Simulation summary

With PBE+D3(BJ), we obtain for ordered Hf0.25Zr0.75Se2 (No. 164) (+1% (0001) biaxial strain) an a of 7.543 Å, a lattice constant c of 6.022 Å, a density of 6.066 g cm⁻³, a mean distance to the closest neighbouring atom of 2.682 Å, a shortest Hf–neighbor distance in the first coordination shell of 2.674 Å and a distance from hafnium to the furthest atom in its first coordination sphere of 2.674 Å.
Calculations on Pb3ZrTi2O9 (Pm) (-0.8% uniaxial strain along [001]) with PBEsol yield an a of 5.812 Å, a unit cell dimension b of 3.970 Å, a lattice constant c of 8.865 Å, a density of 8.015 g cm⁻³, a mean distance to the closest neighbouring atom of 2.017 Å and a shortest Ti–neighbor distance in the first coordination shell of 1.753 Å.
Calculations on Hf2LuCsO6 (No. 38) (under 1.5 GPa) with r²SCAN yield an a of 8.180 Å, a unit cell dimension b of 5.772 Å, a lattice constant c of 5.934 Å, a density of 9.019 g cm⁻³, a mean distance to the closest neighbouring atom of 2.135 Å and a mean distance between the hafnium site and the 4 closest atoms of 2.042 Å.
With r²SCAN, we obtain for Zn2MgO3 (No. 156) (+0.75% (0001) biaxial strain) an a of 3.277 Å, a lattice constant c of 15.38 Å, a density of 4.712 g cm⁻³, a mean distance to the closest neighbouring atom of 1.978 Å, a shortest Mg–neighbor distance in the first coordination shell of 1.966 Å and a distance from magnesium to the furthest atom in its first coordination sphere of 1.981 Å.
With r²SCAN, we obtain for AlCuAg (No. 12) (-1.5% (001) biaxial strain) an a of 8.943 Å, a unit cell dimension b of 2.816 Å, a lattice constant c of 7.466 Å, a density of 7.612 g cm⁻³, a mean distance to the closest neighbouring atom of 2.638 Å and a shortest Al–neighbor distance in the first coordination shell of 2.600 Å.
Calculations on Co3Rh3Ti2 (No. 115) (+1.5% (001) biaxial strain) with PBE yield an a of 3.774 Å, a lattice constant c of 7.356 Å, a density of 9.212 g cm⁻³, a mean distance to the closest neighbouring atom of 2.609 Å, a shortest Ti–neighbor distance in the first coordination shell of 2.588 Å and a distance from titanium to the furthest atom in its first coordination sphere of 2.683 Å.
With PBEsol, we obtain for Ta2SrBaO6 (No. 123) an a of 4.053 Å, a lattice constant c of 8.102 Å, a density of 8.518 g cm⁻³ and a mean distance to the closest neighbouring atom of 2.185 Å.
With PBEsol, we obtain for ordered Sn0.2Si0.8C (No. 82) an a of 7.081 Å, a lattice constant c of 4.495 Å, a density of 4.290 g cm⁻³, a mean distance to the closest neighbouring atom of 1.913 Å, a shortest Si–neighbor distance in the first coordination shell of 1.884 Å and a distance from silicon to the furthest atom in its first coordination sphere of 1.919 Å.